Simulation summary

At the r²SCAN level, migration of the hydrogen interstitial in orthorhombic SiTi in Pnma (remark: not checked against measurements) shows a diffusion barrier along [010] without ZPE correction of 0.64 eV and a zero-point-corrected activation energy for migration in the [010] direction of 0.66 eV.